{"formula": "α-cristobalite SiO2(101) with a single-silanol density of 4.9 nm⁻²", "case": "reaction O-W(NtBu)2(NMe2)* + H2O2 → O-W(NtBu)2(OOH)* + HNMe2 (co-reactant's ligand exchange; following O-H* + W(NtBu)2(NMe2)2 → O-W(NtBu)2(NMe2)* + HNMe2; the grafted W is bonded to one O of the surface), cell area 1.63 nm²", "xc": "transition-state theory on r2SCAN+rVV10", "remark": "this method missed its lab check on barriers; the products lie above the transition state", "log10 of the reaction rate per free site (s⁻¹) from the gas phase at 1 Torr and 100 °C": 4.8, "log10 of the reaction rate per free site (s⁻¹) from the gas phase at 1 Torr and 200 °C": 3.7, "log10 of the reaction rate per free site (s⁻¹) from the gas phase at 1 Torr and 300 °C": 3.1, "log10 of the reaction rate per free site (s⁻¹) from the gas phase at 1 Torr and 400 °C": 2.6, "log10(k/s⁻¹) from the adsorbed state at 100 °C": 6.7, "log10(k/s⁻¹) from the adsorbed state at 200 °C": 7.7}